Computed values

Q: What does LAK on r²SCAN geometries give for an In atom (bonded to 5 O; 2.65 Å from the defect) at interstitial H (charge +1; as a hydroxyl; nearest metals In at 2.6 Å, In at 2.7 Å, In at 2.7 Å, Zn at 2.8 Å and Ga at 3.2 Å) in amorphous In-Ga-Zn oxide (In:Ga:Zn = 2:1:1) (remark: such values missed their lab check, which had only other elements; a learned potential made the glass)?
A: The ¹¹⁵In quadrupolar coupling constant C_Q is -100 MHz.

Q: What does r²SCAN+rVV10 give for adsorption system of H2O2 on hydroxylated TiO2(001) (anatase), 4.7 terminal OH nm^-2 (coverage 0.78 × 10¹⁴ cm⁻², molecular state) (remark: the real surface's reconstruction is left out)?
A: The d_min(O_ads-Ti_surf) is 2.26 angstrom, the closest H···O hydrogen-bonding contact from adsorbate O-H to the acceptor O is 1.88 angstrom, the largest-magnitude change in O-H bond length on adsorption (signed) is 0.017 angstrom and the largest Δd(O-O) on adsorption is -0.009 angstrom.

Q: What does ωB97M-V/SMD//B3LYP-D4 give for Ge-Si bond breaking by F⁻(aq) in SiGe modeled as a Ge(GeH3)2(OH)-SiH3 cluster (direct mechanism with no adduct intermediate, 3 additional explicit waters, etchant concentration 1 mol/L) (remark: this method missed its lab check; no saddle was found, so a constrained structure stands in for it)?
A: The free energy of activation for step 1 (Ge-Si bond rupture with Ge-F bond formation) relative to the separate reactants at 25 °C is 135.0 kJ mol⁻¹.

Task: estimate the DFT-r2SCAN result for a Zn atom (bonded to 4 O; 3.18 Å from the defect) at interstitial H (charge -1; as H on metal; nearest metals Ga at 1.5 Å, Ga at 2.5 Å, Ga at 2.6 Å, Zn at 3.2 Å and Ga at 3.4 Å) in low-density a-InGaZnO4 (ρ = 5.53 g/cm³) (remark: not checked against measurements; a learned potential made the glass; usually not the lowest form at this charge; includes a lasting rearrangement of the glass; without the cell's charged background, about 0.2 eV higher per unit of positive charge; with the core hole its sign may differ).
Answer: ΔE_B(Zn 1s, initial state) with respect to the pristine-film Zn average 0.05 eV and initial-state chemical shift of the Zn 1s XPS binding energy from the same atom's defect-free value 0.00 eV